formula  symmetry  theory  remark  formation energy referenced to the I4mm phases of Sc3GaAlN5 and Sc3GaInN5 [meV/atom]
Sc6Ga2AlInN10  Amm2, orthorhombic  HSE03  doubtful: it includes the strain energy of another functional's geometry  8.548